Computed values

* V$_{3}$Ru$_{3}$Ga$_{2}$ [#160], (11-20) facet, 4.2 Å film: r²SCAN WF 4.51 eV
* ruthenium [#225], (110) facet, 12.0 Å film: r²SCAN mean distance to the closest neighbouring atom 2.590 angstrom, distance between the top and bottom atomic planes of the slab 10.41 angstrom, minimum atomic pair distance r$_{min}$ 2.537 angstrom
* Cu2HgSnTe4 [I-42m], Se substituting for Hg, 1 in 4: r²SCAN substitutional energy 1.50 eV
* ordered Sn$_{0.5}$Ge$_{0.5}$Sb$_{2}$Te$_{4}$ [#12]: r2SCAN+rVV10 ΔH$_{f}$ -0.14 eV/atom
* TaNb$_{2}$MoS$_{8}$ [#1], Sb substituting for Nb (SbNb) (site 2 of 2), 1 in 4: MS-PBEl (remark: doubtful: it includes the strain energy of another functional's geometry) substitutional energy 4.84 eV
* SrLa3Au4 [P4/mmm], neutral La vacancy (site 3 of 3), 32-atom cell, from the pure elements: PET-OMat-S (machine-learned potential) E$_{f}$ 1.55 eV
* ordered FrNa$_{0.75}$Li$_{0.25}$Te [#121]: PBEsol atomic volume 38.8 Å^3/atom
* ordered GaAs$_{0.6}$Sb$_{0.4}$ [#119], (100) facet, 6.2 Å film: HSE06 calculated electronic band gap 0.52 eV [measured: GaAs0.6Sb0.4 (alloy, F-43m): band gap = 0.95 eV (298 K, E0 transition; flash-evaporated films and bulk samples, optical measurement)]
* Hf$_{2}$Zr$_{2}$CN [#65], (100) facet, 15.1 Å film: GAM N(E) within ~0.2 eV of E$_{F}$ 0.608 states/eV per atom
* ZrRuCoAl [#44]: HSE06 calculated electronic band gap 0.59 eV
* YAgSTe [P21]: MACE-MPA-0+D3(BJ) (machine-learned potential) atomic volume 24.6 Å^3/atom
* Mg$_{4}$MnNi$_{7}$ [#10], far pair: MS1 N(E) within ~0.4 eV of E$_{F}$ 0.687 states/eV per atom, maximum site-projected spin moment 3.538 μ_B
* In$_{4}$Ga$_{3}$Te$_{6}$Se [#2], neutral Te antisite on the Ga site (TeGa) (site 1 of 2), 28-atom cell: LDA N(E) within ~0.4 eV of E$_{F}$ 0.437 states/eV per atom
* IrGaAl$_{4}$ [#70], Ru substituting for Ir (RuIr), 1 in 4: PBEsol substitutional energy 1.18 eV
* Bi2Se2ClI [P3m1], S substituting for I, 1 in 4: PBEsol+D3(BJ) net spin magnetisation per cell 0.939 μ_B, maximum site-projected spin moment 0.143 μ_B
* CaGaI$_{3}$ [#12], (110) facet, 19.4 Å film: LAK (remark: doubtful: it includes the strain energy of another functional's geometry) γ$_{surf}$ 0.20 J m⁻²
* CdSbO2F [P21/m], sheet, 2 layers: rVV10 ionisation energy 6.50 eV
* BaCoF$_{6}$ [#166], (11-20) facet, 10.9 Å film: HSE06 (remark: doubtful: the cell isn't fully relaxed) γ$_{surf}$ 0.14 J m⁻²
* Sc2HfZn6 [P6/mmm], (10-10) surface, 6.4 Å film: r2SCAN+SOC WF 4.27 eV
* PtNi$_{2}$Cu$_{3}$ [#156], (11-20) facet, 6.5 Å film: MACE-MPA-0 (machine-learned potential) γ$_{surf}$ 1.81 J m⁻²
* ordered TaW$_{0.5}$Mo$_{0.5}$N$_{2}$ [#156], neutral Ta antisite on the Mo site (TaMo), 32-atom cell, from the pure elements: SevenNet-l3i5 (machine-learned potential) E$_{f}$ -1.68 eV
* WV$_{2}$IrO$_{8}$ [#44], (010) facet, 9.9 Å film: HISS magnetization M 0.19 Bohr magnetons per atom
* YMo2Si2C [P4/mmm], Ge substituting for Si, 1 in 16: r²SCAN lattice parameter along the a axis 4.204 angstrom, length of lattice vector c 5.296 angstrom, mean dopant–neighbour distance over the 5 closest atoms 2.574 angstrom, change in average atomic volume 0.240 %
* SrCaZrPbO6 [R3]: SevenNet-l3i5 (machine-learned potential) Debye temperature (elastic) 413.0 K